DFT results

At the r2SCAN level, a Si dangling bond (backed by two O and one Si) with added H near the interface of SiO2 on Si(111) (1.4 Å into the amorphous SiO2 from interface 1) (remark: one site in one model; a lower structure may be missing; the same calculation in HSE06 missed its lab check) shows a passivation reaction energy ΔE$_r$ (products minus reactants, H$_2$ molecules as the atom reservoir, E$_F$ at mid-gap of Si) of -1.50 eV.
At the HISS level, a Ga vacancy with added H near the interface of amorphous SiO2 on amorphous InGaZnO4 (model 2) (distance from interface 1 into the amorphous InGaZnO$_4$: 2.4 Å) (remark: one site in one model; includes a wider rearrangement of the stack; not checked against measurements) shows a ΔE$_{pass}$ relative to H$_2$ molecules, E$_F$ at mid-gap of a-InGaZnO$_4$ (negative = exothermic) of -2.09 eV.
At the HISS level, an N vacancy with added H near the Si$_3$N$_4$/Si(001) interface (at a depth of 0.1 Å in the Si from interface 1) (remark: one site in one model; includes a wider rearrangement of the stack; not checked against measurements) shows a passivation reaction energy ΔE$_r$ (products minus reactants, H$_2$ molecules as the atom reservoir, E$_F$ at mid-gap of Si) of -1.24 eV.
According to HISS, O vacancy with added H near the amorphous HfO$_2$/amorphous InGa$_3$Zn$_2$O$_8$ interface (distance from interface 1 into the amorphous InGa$_3$Zn$_2$O$_8$: 1.4 Å) (remark: one site in one model; includes a wider rearrangement of the stack; a lower structure may be missing; the passivant doesn't stay bonded at the defect; its depth differs with its charge; not checked against measurements) has a ΔE$_{pass}$ relative to H$_2$ molecules, E$_F$ at mid-gap of a-InGa$_3$Zn$_2$O$_8$ (negative = exothermic) of -1.88 eV.